Computed values

Task: estimate the transition-state theory on ωB97M-V//r2SCAN+rVV10 result for the reaction OH* + OctPO3H2 → C8H18O3P* + H2O (OctPO3H2 = octylphosphonic acid) on methylated amorphous SiO2 (a model of SiOCH), with 2.8 Si-CH3 and 1.4 OH per nm² (2.90 nm² cell, gas at 10 Pa) (remark: r2SCAN+rVV10 missed its lab check on sticking probabilities; one patch of a glass that a learned potential made; the slab may have a lower form).
Answer: log10 of the net rate per site in s⁻¹ at 150 °C, ignoring competing reactions 2.4, log10 of the net rate per site in s⁻¹ at 250 °C, ignoring competing reactions 1.4, log10 of the net rate per site in s⁻¹ at 350 °C, ignoring competing reactions 0.4 and log10 of the net rate per site in s⁻¹ at 450 °C, ignoring competing reactions -0.4